Calculated properties

With PBEsol, we obtain for a 4-atom Pd cluster on bare θ-TaN(0001), ending in Ta (lowest heaped or upright form) a r_min(Pd-Pd) within the cluster of 2.62 Å, a shortest distance to a surface Ta atom of 2.59 Å, a qB(cluster) of -1.93 e, a total Hirshfeld spin moment of the cluster of 0.0 μ_B and an adhesion energy from a single-point free-cluster reference at the supported geometry (positive if bound) of 11.87 eV.
With r²SCAN+rVV10, we obtain for a 3-atom Pd cluster on monolayer WSe2 (lowest flat-lying form) a r_min(Pd-Pd) within the cluster of 2.80 Å, a shortest distance to a surface Se atom of 2.39 Å, a qB(cluster) of 0.05 e, a total Hirshfeld spin moment of the cluster of 0.0 μ_B and an adhesion energy from a single-point free-cluster reference at the supported geometry (positive if bound) of 4.02 eV.
With r²SCAN+rVV10, we obtain for palladium cluster (n = 4) on a monolayer MoS₂ support (energetically preferred 3D or upright adsorption geometry) a r_min(Pd-Pd) within the cluster of 2.62 Å, a shortest distance to a surface S atom of 2.25 Å, a qB(cluster) of 0.38 e, a total Hirshfeld spin moment of the cluster of 0.0 μ_B and an adhesion energy from a single-point free-cluster reference at the supported geometry (positive if bound) of 4.58 eV.
Calculations on a 6-atom Pd cluster on bare α-Al2O3(0001) (lowest heaped or upright form) with r²SCAN+rVV10 yield a r_min(Pd-Pd) within the cluster of 2.52 Å, a shortest distance to a surface O atom of 2.15 Å, a qB(cluster) of -0.35 e, a total Hirshfeld spin moment of the cluster of 1.8 μ_B and an adhesion energy from a single-point free-cluster reference at the supported geometry (positive if bound) of 5.32 eV.
With r²SCAN+rVV10, we obtain for a 3-atom Pd nanocluster on the CH₃-capped Si(111) surface, one CH₃ per top Si atom (lowest-energy structure lying parallel to the surface) (remark: may include a change of the surface itself; a lower flat form between the capping groups may have been missed; the flat form may be barely stable, or a saddle) a r_min(Pd-Pd) within the cluster of 2.68 Å, a shortest distance to a surface H atom of 1.95 Å, a qB(cluster) of 0.02 e, a total Hirshfeld spin moment of the cluster of 0.0 μ_B and an adhesion energy from a single-point free-cluster reference at the supported geometry (positive if bound) of 1.06 eV.